DFT results

free-standing single layer of 1T-SnS$_{2}$ with one adsorbed indium atom / r2SCAN+rVV10 (remark: depends on the cell's size; not checked against measurements) / binding energy of the free neutral atom to the sheet (positive if bound) 2.38 eV
an adatom of Pd on free-standing monolayer 2H-MoSe2 / r2SCAN+rVV10 (remark: not checked against measurements) / binding energy of the free neutral atom to the sheet (positive if bound) 2.49 eV
Li_ad on free-standing ML 2H-MoS$_{2}$ / HSE (remark: depends on the cell's size; not checked against measurements) / binding energy of the free neutral atom to the sheet (positive if bound) 1.74 eV
Cr_ad on free-standing ML 2H-WSe$_{2}$ / HSE (remark: not checked against measurements) / binding energy of the free neutral atom to the sheet (positive if bound) 0.40 eV